formula; space group; theory; result
CdO; No. 160; r2SCAN meta-GGA; "avg. on-site spring constant k of Cd 143 N/m; avg. on-site spring constant k of O 151 N/m"
Hg2Ni2OF6; Fd-3m; r2SCAN+U; "avg. on-site spring constant k of Hg 123 N/m; avg. on-site spring constant k of Ni 257 N/m; avg. on-site spring constant k of O 129 N/m; avg. on-site spring constant k of F 115 N/m"